Computed values

Si3N4 on the polar faces of Al0.25Ga0.75N, N atom (bonded to 1 Si at 1.91 Å and 3 Ga at 1.97 to 2.17 Å; 5.1 Å from the defect's centre; 0.6 Å into the Al0.25Ga0.75N from the interface at the N face (000-1) of Al0.25Ga0.75N) at an N vacancy (charge +3; 2.3 Å into the amorphous Si3N4 from the interface at the N face (000-1) of Al0.25Ga0.75N) in a stack
functional: PBEsol ΔSCF on HSE06 geometries
remark: atoms' shifts narrowly missed their lab check; one small model of the interface; includes a wider rearrangement of the stack
N 1s XPS peak shift towards higher binding energy from the mean peak position inside defect-free Al0.25Ga0.75N: 1.28 eV
initial-state component of the N 1s binding-energy shift, referenced to the average peak position inside the pristine Al0.25Ga0.75N: 1.57 eV
screening contribution to the N 1s core-level shift, referenced to the average inside the Al0.25Ga0.75N without the defect: -0.29 eV

O(2×2)/Ru(0001) surface with hcp-site O at 1/4 ML coverage, C atom (bonded to 3 H and C; one of 3 alike) of intact adsorbed tBuOH, coverage 0.99 × 10¹⁴ cm⁻²
functional: RPBE ΔSCF on r2SCAN+rVV10 geometries
remark: its lab check passed, but had no case like this; the hole is probably overscreened in this small cell
BE(C 1s) relative to the Fermi edge with single-line experimental calibration: 284.90 eV